At the r2SCAN level, La6OsO12 in R-3, No. 148 (remark: the magnetic order is undecided) shows a total magnetic moment per atom of 0.11 μB/atom.
At the r2SCAN level, Sc2AsS in R-3m, No. 166 shows a signed spin polarisation of the current (majority +, minority −) of 0.00 %, an ω_p,min over all directions of 4.74 eV, a free-carrier plasma frequency along the direction where it is highest of 5.17 eV, a ρλ product of 14.8 10⁻¹⁶ Ω m², a resistivity times electron mean free path along the axis where the product is smallest of 13.5 10⁻¹⁶ Ω m² and a worst-axis ρλ product of 15.5 10⁻¹⁶ Ω m².
At the PBEsol level, Sc7Ga2Te2 in Imm2, No. 44 (wavelength: 633, thickness: 10) shows a minimum ħω_p over polarizations of 1.20 eV, a middle principal plasma frequency normalised by the highest of 0.71, a R(633 nm) of 47 %, a −Re(ε)/Im(ε) at a wavelength of 633 nm of 0.00, a lightness index L* of 73 and a CIE a* of 2.
According to r2SCAN+rVV10, Cd5SeS4 in R3m has a D_calc of 4.98 g/cm3, an E_compound − E_competing phases of 7 meV atom⁻¹ and an atomization energy per atom of 2.93 eV atom⁻¹.
At the the Bethe-Salpeter equation (on r2SCAN's bands, from G0W0's gap) level, LiNdTi2O6 in Pmc2_1, No. 26 (remark: 4f levels left out) shows a calculated E_opt (lowest bright exciton, QP gap from G0W0) of 4.50 eV.
At the r2SCAN+rVV10 level, Ga4SbSe3 in I4/mmm, No. 139 shows a mean atomic volume of 21.0 Å³/atom.
At the HSE06 level, chalcopyrite AgInSe2 in I-42d (temperature: 300) shows a lattice thermal cond. κ_latt ∥ c (T = 300 K, HSE06, Boltzmann eq.) of 1.55 W m-1 K-1. When it is measured, the thermal conductivity is 3 W/(m K) (298 K).
At the Boltzmann equation in r2SCAN level, Gd2HgO4 in C2/m (remark: without scattering by spins) shows a r2SCAN Boltzmann-transport lattice thermal conductivity anisotropy (highest/lowest direction) at 300 K of 1.50, a minimum over directions of the r2SCAN lattice thermal conductivity (LTC) at 300 K of 4.22 W m-1 K-1 and an average lattice thermal conductivity at 300 K from the Boltzmann transport equation with r2SCAN of 5.36 W m-1 K-1.
According to PBEsol, Zr4Co4Ge7 in I4/mmm, No. 139 has an incompressibility of 172 GPa.
At the ensemble Monte Carlo (on r2SCAN's valleys corrected by HSE06) level, Li2HfN2 in P-3m1, No. 164 (remark: still rising where the simulation ends) shows a peak electron drift velocity of 1.67 10⁷ cm/s.
At the r2SCAN level, Fe3NiP4 in Pm shows a mean atomic volume of 11.6 Å³/atom.
According to r2SCAN, of the electrons alone, at long wavelengths, In2GeTe4 in I-4, No. 82 has a birefringence δ of 0.012 and a refractive index n of 3.291.